Formula	Space group	System	Theory	Remark	κ$_L$ (300 K, defect mass perturbation only) [W/(m·K)]
4H-SiC	P63mc	H on C's site, 4H polytype, quasi-cubic (k) C site, charge +1, H relaxed off the site, no free-carrier scattering, 1e20 defects/cm³, averaged over directions	HSE06 (partly with r²SCAN force constants) + T-matrix and Boltzmann transport	the same calculation in r2SCAN missed its lab check on dopants that give free carriers; from a small supercell, whose images affect the defect strongly; rough, as an atom is too loosely held to be harmonic	449